Calculated properties

According to r²SCAN, K2CaH3F in Immm has a hole effective mass (harmonic mean over directions) of 1.733 mₑ.
According to HSE, NaAlH4 in Cmcm (remark: doubtful) has a hole effective mass (harmonic mean over directions) of 1.436 mₑ.